Computed values

With r2SCAN+rVV10 with HSE06 band edges, we obtain for nitrogen at the tellurium position in BaAl2Te4 in P4/nbm (remark: further charges may be stable) a unpaired electrons (charge 0) of 1 and a unpaired electrons (charge -1) of 0.00.